{"formula": "MoF6 adsorbed on bare RuAl(110)", "case": "coverage 1.00 per nm², reacted: split into MoF5 (on Al and Ru) and F (on Al and Ru), 1 Mo-F bond opened", "xc": "r²SCAN+rVV10", "remark": "this method missed its lab check; other products may be lower", "ΔE_ads, reactive, from the gas phase (exothermic < 0) [eV]": -3.82}
{"formula": "isolated neutral In–Hf atom pair", "case": "zero of energy at infinitely separated atoms, lowest electronic state obtained", "xc": "scalar-relativistic CCSD(T)", "remark": "not checked against measurements", "E_int at R = 0.45 Å [eV]": 5429.6, "E_int at R = 1 Å [eV]": 262.7}
{"formula": "[Bi(C₆H₅N₃)(OH)(H₂O)₆]²⁺ complex in water", "case": "distorted dodecahedral, singlet, ligand bound by 1 ring N, protonated at ring N; ligand, in any protonation state: benzotriazole", "xc": "ωB97M-V/SMD//B3LYP-D4 with no outer waters", "Bi–N(ring) Wiberg bond index": 0.14, "Wiberg bond index (WBI) between Bi and the hydroxo ligand": 0.66, "smallest Wiberg bond order among the Bi–OH2 bonds": 0.08, "highest WBI among the Bi–H2O bonds": 0.24}
{"formula": "interstitial H near the interface of amorphous Al2O3 on β-Ga2O3(-201)", "case": "5.3 Å into the amorphous Al2O3 from interface 1, bonded to 1 O at charge +1, bonded to 2 Al at charge -1, Fermi level at the VBM of β-Ga2O3, against H2 molecules", "xc": "HSE06", "remark": "one site in one model; not checked against measurements", "formation energy (q = +1) [eV]": -4.05, "formation energy (q = 0) [eV]": 2.58, "formation energy (q = -1) [eV]": 5.03}